DFT results

InGaZnO4 in a low-density amorphous state at 5.24 g/cm³, O atom (bonded to 2 In and 1 Ga at 1.89 to 2.10 Å), defect-free, melt-quenched sample 3 / r²SCAN (remark: such values missed their lab check; a learned potential made the glass) / ¹⁷O quadrupole coupling constant (C_Q) 5.40 MHz / asymmetry parameter of the nuclear quadrupole interaction 0.52